InSe/InSe bilayer at 0° twist with its top layer translated halfway from AbbA BccB to AbbA CaaC registry, sites labeled bottom to top, uppercase for anions and lowercase for cations | HSE06-D3(BJ) on r²SCAN+rVV10 geometries (remark: not checked against measurements; sensitive to the layer spacing, which this method didn't relax) | relative energy with respect to AbbA BccB stacking 29.64 meV per unit cell
parallel bilayer of GaSe-type AlTe on InSe in AbbA CaaC stacking, stacking listed bottom to top, anions in uppercase, layers strained to a common in-plane lattice constant | optB86b-vdW (remark: not checked against measurements; sensitive to the choice of valence shells) | relative energy with respect to AbbA BccB stacking 1.13 meV per unit cell | spacing of the atomic planes bounding the van der Waals gap 3.226 Å
bilayer of GaSe-type In2SSe (S-In-In-Se from the bottom) on InSe with its upper layer shifted 5/12 of the cell's long diagonal from AbbA AbbA stacking, sites lettered from the bottom, anions in capitals, strained to a common lattice, AbbA BccB is at 1/3 | r²SCAN+rVV10 (remark: not checked against measurements) | relative energy with respect to AbbA BccB stacking 11.59 meV per unit cell | spacing of the atomic planes bounding the van der Waals gap 3.130 Å | electrostatic potential difference (vacuum above minus vacuum below) 147.3 mV